{"formula": "FeI4Rb2", "sg": "P2_1/m, monoclinic", "xc": "r2SCAN+rVV10", "volume [Å³ per atom]": 42.3}